Computed values

DFT-PBEsol predicts that Pt5In2Ga in Pbam has a longitudinal speed of sound in a polycrystal of 3.826 km/s, a transverse speed of sound in a polycrystal of 1.458 km/s and an elastic Debye temperature of 195.4 K.

PET-OMAD-S (machine-learned potential) gives Sn6Si3Ge in Imm2 a longitudinal speed of sound in a polycrystal of 3.982 km/s, a transverse speed of sound in a polycrystal of 2.049 km/s and an elastic Debye temperature of 223.6 K.

DFT-PBEsol gives Sr2Ca6Ir in Fm-3m a longitudinal speed of sound in a polycrystal of 3.160 km/s, a transverse speed of sound in a polycrystal of 1.742 km/s and an elastic Debye temperature of 169.9 K.

SevenNet-0 (machine-learned potential) gives ordered Sn$_{0.5}$Si$_{0.4}$Ge$_{0.1}$ in Cm, #8 a longitudinal speed of sound in a polycrystal of 3.994 km/s, a transverse speed of sound in a polycrystal of 1.839 km/s and an elastic Debye temperature of 204.1 K.

DFT-PBEsol predicts that Hf$_{2}$Zr$_{2}$VN$_{5}$ in C2/m, #12 has a longitudinal speed of sound in a polycrystal of 6.922 km/s, a transverse speed of sound in a polycrystal of 3.980 km/s and an elastic Debye temperature of 590.4 K.

DFT-PBEsol gives Ta$_{2}$V$_{4}$FeIr in Pm, #6 a longitudinal speed of sound in a polycrystal of 5.730 km/s, a transverse speed of sound in a polycrystal of 3.094 km/s and an elastic Debye temperature of 427.0 K.

DFT-HSE06 predicts that half-Heusler NbCoGe has a longitudinal speed of sound in a polycrystal of 6.565 km/s, a transverse speed of sound in a polycrystal of 3.715 km/s and an elastic Debye temperature of 499.7 K.

DFT-r2SCAN predicts that Ta$_{5}$VCr$_{2}$ in I4/mmm, #139 has a longitudinal speed of sound in a polycrystal of 4.258 km/s, a transverse speed of sound in a polycrystal of 1.527 km/s and an elastic Debye temperature of 205.8 K.